At the r2SCAN meta-GGA level, Ca2RhSi2 in C2/m, monoclinic shows an electrons per atom (filled shells, Rh 4d) of 8.5, a band centre from the Fermi level (filled shells, Rh 4d) of -2.90 eV, an electrons per atom (filled shells, Si 3p) of 3.4 and a band centre from the Fermi level (filled shells, Si 3p) of -2.53 eV.

According to HSE06 hybrid DFT, CrGeSbO6 in P42nm has a calculated band gap of 3.76 eV.

According to r²SCAN + SOC, Ba2RhTaO6 in P6_3/mmc, hexagonal has a valence spin splitting of 0.00 meV, a valence spin splitting coefficient α of 0.00 eV Å, a conduction spin splitting of 0.00 meV and a conduction spin splitting coefficient α of 0.00 eV Å.

At the r2SCAN meta-GGA level, La2Au4Zn3Sn in P-4m2 shows a states at Fermi level with spin-orbit coupling of 0.50 per eV per atom.